DFT results

At the harmonic transition-state theory on rev-vdW-DF2 level, the reaction Rh(EtCp)(chd)* → Rh(cyclo[CH2CHCHCHCHCH])(EtCp)* + H* on Rh(211) precovered with 1.1 (EtCp) per nm² (1.78 nm² cell, chd: 1,3-cyclohexadiene) (remark: this method missed its lab check on clean surfaces' barriers; may be too fast, as any rise to the separated fragments isn't counted) shows a decadic logarithm of the reactive sticking coefficient at 300 °C in the absence of blocking by the layer of 0.0.
At the r2SCAN-D4/SMD//B3LYP-D4 level, the wet-etch step in which HCl(aq) cleaves the Ga-O bond of Ga(OH)2(H2O)-OZn(OH)(H2O)2 (a cluster standing in for IGZO, ITO or another oxide of In, Ga, Zn or Sn) (3 additional explicit water molecules, 1 M pre-associated etchant, alternative to the lowest pathway found, incoming group binds to the metal first) (remark: this method missed its lab check; the metal has fewer neighbors than in many solids, so may react far more easily than its film; the metal may hold too few waters; ωB97M-V's barriers on metals are below measured ones; forms with a further bridge, which can be much lower, were left out) shows a Gibbs free energy of activation ΔG‡ at 25 °C for the greatest climb from the reactants or any previously reached minimum of 49.6 kJ mol⁻¹.
At the LDA on r2SCAN+rVV10 geometries level, ferroelectric orthorhombic (Pca2_1) Hf0.5Zr0.5O2(111) sandwiched between short-circuited Ir(111) electrodes (6 cation planes thick, ordered alloy, fcc Ir strained to fit the film, abrupt single-domain model, polarization counted from cubic fluorite, with 1 O removed for each outermost cation at its top interface, at the bottom electrode) (remark: the same calculation in r2SCAN+rVV10 missed its lab check; includes any change in the interface's bonding) shows a ΔΦB for electrons (P away from electrode − P toward electrode) of -0.18 eV.
According to r2SCAN+rVV10, the band of the antisymmetric deformation of CH3 bonded to Si (4 modes per cell) at the reacting site after the step O-H* + SiMe3(NC4H8) → O-SiMe2(NC4H8)* + CH4 on α-cristobalite SiO2(101) with 4.9 single silanols per nm² (1.6 nm² cell) (remark: such values missed their lab check in r2SCAN+rVV10; the product may have lower forms) has a harmonic vibrational frequency (intensity-weighted average) of 1447 cm-1 and a harmonic freq. (deuterated, H → D) of 1044 cm-1.
According to r2SCAN+rVV10 on rev-vdW-DF2 geometries, an ordered monolayer of the carboxylic acid C7H6O2 (R-COOH → RCOO* + H*, R = phenyl, H* on a surface anion) on bare α-Al2O3(1-102) slab (coverage 4.11 molecules nm⁻², 2 per surface cell) (remark: this kind of calculation missed its lab check; such changes were mostly too negative) has a work function shift ΔΦ on coating (vacuum-level step, excluding band bending) of -2.00 eV.
According to PBEsol, rhenium diffusion along the (10-12)[1-210] symmetric tilt grain boundary in hexagonal close-packed ruthenium (remark: the same calculation in r2SCAN missed its lab check) has a segregation energy referenced to the solute's lowest-energy site in bulk Ru (negative values favor segregation) of -0.05 eV.
According to RPBE//rev-vdW-DF2, the reaction MoO2(acac)2(g) + 3 H2O(g) → Mo(s) + 7/2 C2H4(g) + 3 HCHO(g) + 3 O2(g) (acac: acetylacetonate) (remark: this method missed its lab check, putting depositions too far uphill) has a reaction energy (electronic) of 17.50 eV, a free energy of reaction, ΔGr, at 200 °C and a partial pressure of 1 bar for each gas of 12.68 eV, a free energy of reaction, ΔGr, at 300 °C and a partial pressure of 1 bar for each gas of 11.81 eV and a free energy of reaction, ΔGr, at 400 °C and a partial pressure of 1 bar for each gas of 10.95 eV.
At the PBEsol on HSE06 geometries level, the complex formed by a calcium atom occupying a gallium lattice site and a sulfur atom occupying a nitrogen lattice site in gallium nitride (charge +1, spin 1/2, about Cs symmetry, nucleus: Ga with 4 N at 1.92 to 1.95 Å, 1.95 Å from the atom with the most spin, mean of 2 alike) shows a ⁶⁹Ga quadrupole coupling constant of 13.0 MHz and an integrated spin magnetization in the atom's Voronoi volume of -0.002 electrons.